With PBEsol, we obtain for cubic IrPt3 (Pm-3m) a density of states within about 0.2 eV of the Fermi level of 1.489 states/eV per atom, a Drude plasma energy (mean over directions) of 8.320 eV and a resistivity times mean free path, ρλ (mean over directions) of 3.961 10⁻¹⁶ Ω m². Calculations on tetragonal BaPt2Ga2 (I4/mmm) with SevenNet-0 (machine-learned potential) yield an elastic constant C44 of 25.40 GPa, a Poisson's ratio (Hill average) of 0.405, a longitudinal speed of sound in a polycrystal of 3.325 km/s, a transverse speed of sound in a polycrystal of 1.327 km/s and an elastic Debye temperature of 160.8 K. Calculations on orthorhombic CsAuTe (Cmcm) with PBEsol yield a hole mass (harmonic mean over directions) of 0.600 m_e. Calculations on Ga5P4Sb (R3m) (at 4.5 GPa) with HISS+SOC yield a volume of 20.5 Å³ per atom. Calculations on TiPt2S2Se4 (P3m1) with r2SCAN+D3(BJ) yield a lowest optical phonon at the zone centre (negative if imaginary) of 21.62 cm⁻¹. With TASK, we obtain for monoclinic Zr3GeO8 (C2/m) a calculated band gap of 3.62 eV. With r2SCAN, we obtain for tetragonal LaYGa2 (P4/mmm) a formation energy of -0.66 eV per atom. Calculations on Ca3Ag2Ga (P4/mmm) with r2SCAN+SOC yield a volume of 24.7 Å³ per atom. Calculations on trigonal CsLiZnF6 (P312) with HSE06 yield a volume of 17.0 Å³ per atom. With MACE-MPA-0 (machine-learned potential), we obtain for tetragonal LaRuRh2B (P4/mmm) a bulk modulus of 155 GPa. Calculations on LaHg3Al (I4mm) with HSE06 yield a volume of 24.2 Å³ per atom. With r2SCAN+SOC, we obtain for tetragonal NiCuIn4 (P4/mmm) (at 6 GPa) a volume of 18.8 Å³ per atom. With PET-OMAD-S (machine-learned potential), we obtain for zinc blende AlAs a shear modulus (Hill average) of 36.54 GPa, a Young's modulus (Hill average) of 92.86 GPa, an elastic constant C11 of 99.77 GPa, an elastic constant C12 of 51.28 GPa, an elastic constant C44 of 48.12 GPa and a Poisson's ratio (Hill average) of 0.271. As measured, it has a shear modulus of 42.4 GPa, a Young's modulus of 116 GPa, a C11 of 119.3 GPa (zinc blende, 300 K), a C12 of 57.5 GPa (zincblende), a C44 of 57.2 GPa (zinc blende, 300 K) and a Poisson's ratio of 0.3 (zincblende). With rev-vdW-DF2, we obtain for RuRhPt4Al6 (I4/mmm) a density of states within about 0.4 eV of the Fermi level of 0.281 states/eV per atom. Calculations on orthorhombic Ti3HfC2N2 (Cmmm) (same cell size and shape as Ti3NbC2N2) with optB88-vdW yield a density of states within about 0.2 eV of the Fermi level of 0.320 states/eV per atom. With r2SCAN+SOC, we obtain for TiHg2Cu3 (P-3m1) a density of states within about 0.2 eV of the Fermi level of 0.600 states/eV per atom. Calculations on orthorhombic CsAuHgTe2 (Cmme) with LDA+U yield a volume of 34.1 Å³ per atom. With evGW@r2SCAN, we obtain for monoclinic C2BiO3 (C2/m) a calculated smallest direct gap of 4.970 eV. Calculations on tetragonal TaTiNi2Ge4 (P4mm) (at 10 GPa) with r2SCAN yield a density of states within about 0.2 eV of the Fermi level of 0.432 states/eV per atom, a spin polarisation near the Fermi level of -9.99 % and a largest spin moment on one atom of 0.467 μB. With SevenNet-0 (machine-learned potential), we obtain for hexagonal Mn2CSb (P63/mmc) (remark: doubtful: it relaxed to a cell whose proportions differ from the given one's by over 8%) a bulk modulus of 136 GPa. With PBEsol, we obtain for monoclinic CaMg3O2S2 (C2) a static dielectric constant of 11.7. Calculations on rhombohedral Nb2CSe2 (R-3m) with rev-vdW-DF2 yield a volume of 17.4 Å³ per atom. Calculations on rhombohedral Pb4GeS4Se (R3m) (same cell size and shape as Pb4SnS4Se) with HSE06 yield a calculated band gap of 1.01 eV. With SOGGA, we obtain for tetragonal Au2MgZn (P4/mmm) a formation energy of -0.40 eV per atom.